Q: What does r2SCAN+rVV10 give for the reaction Si2H6(g) + H* → SiH3* + SiH4(g) (exchange with a surface group; the molecule's Si atom gives one of its own H atoms to the leaving group, and takes the surface's) at a surface Si atom on Si(110) surface covered with adsorbed hydrogen (lateral cell area of 1.25 nm²)?
A: The zero-point energy correction to the activation energy from the adsorbed state is -0.04 eV, the change in the transition-state energy on including ZPE, versus separated reactants is -0.02 eV, the ZPE shift of the initial-state adsorption energy (before reaction) is 0.02 eV and the change in the reaction energy on including ZPE, for separated reactants going to separated products is 0.00 eV.

Task: estimate the r2SCAN+rVV10 result for the reaction OH* + MeSO3H → O3SMe* + H2O (surface group's replacement) on amorphous SiO2 with 4.1 OH per nm² (1.45 nm² cell) (remark: one patch of a glass that a learned potential made).
Answer: zero-point energy correction to the activation energy from the adsorbed state -0.04 eV, change in the transition-state energy on including ZPE, versus separated reactants 0.01 eV, ZPE shift of the initial-state adsorption energy (before reaction) 0.05 eV and change in the reaction energy on including ZPE, for separated reactants going to separated products -0.04 eV